DFT results

(213̄0) ScGaO₃ surface (space group P6₃cm), a half-occupied layer of O termination above 0.5 Ga (out of ScGaO), a half-occupied layer of O, ScGa₀.₅O₂ (out of ScGaO₃) and ScGaO₃, from the bulk band edges
functional: DFT-HSE06
ionization potential (IP): 7.30 eV

monoclinic HfO2 (space group P21/c), Si on Hf's site next to W on Hf's site
functional: DFT-HSE06
remark: shallow levels aren't counted
highest stable charge state: 3 e
lowest stable q: -4 e

SrNiF₆ (space group R3̄m)
functional: DFT-r2SCAN
distance between the nearest nickel and fluorine atoms: 1.77 Å
distance between the nearest strontium and fluorine atoms: 2.65 Å

SrMo₀.₅W₀.₅O₄ (space group I4₁/a), statistically disordered mixed crystal
functional: DFT-HSE06
theoretical SOC-corrected band gap: 5.37 eV
theoretical Eg bowing factor: 1.06 eV

LiTlHPO₃ (space group C2), vacant Li site (VLi), in equilibrium with the competing phases the host would decompose into
functional: r2SCAN+rVV10 with HSE06 band edges
remark: further charges may be stable
energy of defect formation with the Fermi level at the gap centre: 0.96 eV

PdGeO₄ (space group C2/m), vacant Pd site (VPd), in equilibrium with the competing phases the host would decompose into
functional: r2SCAN+rVV10 with HSE06 band edges
energy of defect formation with the Fermi level at the gap centre: 4.95 eV

Bi₃InSn₂Se₈ (space group C2/m), Pm substituting for Sn (PmSn), at the defect's most favorable μ limit
functional: r2SCAN+rVV10 with HSE06 band edges
formation energy in the +1 charge state with the Fermi level at the valence band maximum: -0.08 eV
formation energy in the 0 charge state with the Fermi level at the valence band maximum: 0.57 eV
formation energy in the -1 charge state with the Fermi level at the valence band maximum: 1.94 eV

Fe₂Al₃Si₃ (space group P2₁/c), neutral vacant Fe site (VFe), 4e site (0.17, 0.12, 0.23), under Fe-rich conditions
functional: DFT-r2SCAN
energy of formation with atoms fixed at their unrelaxed positions: 2.50 eV
net moment change: 0.0 Bohr magnetons

(131) Y₆Se₅ surface (space group C2/m), Y₆Se₅ termination above Y₆Se₅
functional: r2SCAN+rVV10
vertical relaxation of surface selenium (negative towards the centre of the slab): 0.29 Å

Sc₂Te₂.₂₅S₀.₇₅ (space group Fddd), statistically disordered mixed crystal
functional: DFT-HSE06
theoretical SOC-corrected band gap: 0.53 eV
theoretical min. direct gap: 0.79 eV
theoretical Eg bowing factor: 0.80 eV
band gap bowing with SOC: 0.86 eV

(110) AuGeP surface (space group C2), P termination above Au, from the bulk band edges
functional: DFT-HSE06
ionization potential (IP): 5.49 eV

LaNiBN (space group P4/nmm), dilute Ti solute
functional: DFT-r2SCAN
remark: it replaces Ni; with a chemical potential of -0.26 eV for the replaced atom
solution energy referenced to the solute's elemental chemical potential: 0.33 eV

NaBa₄Sb₃O₁₂ (space group Im3̄m), Mn substituting for Sb (MnSb)
functional: r2SCAN with HSE06 band edges
full width at half maximum of the emission band at room temperature for electron capture at charge 0: 0.70 eV

copper molybdate-III, neutral vacant O site (VO), 2i site at (0.28, 0.95, 0.91), O-rich conditions
functional: DFT-r2SCAN
formation enthalpy: 2.57 eV

SrPTe₃ (space group P2₁/c), C substituting for P (CP)
functional: DFT-HSE06
E(0/−) - E_VBM: 0.45 eV
E_CBM - E(0/−): 1.40 eV

La₂SiO₄Se (space group Pbcm), vacant Si site (VSi)
functional: r2SCAN with HSE06 band edges
remark: further charges may be stable
number of unpaired spins in charge state -3: 1
number of unpaired spins in charge state -4: 0.00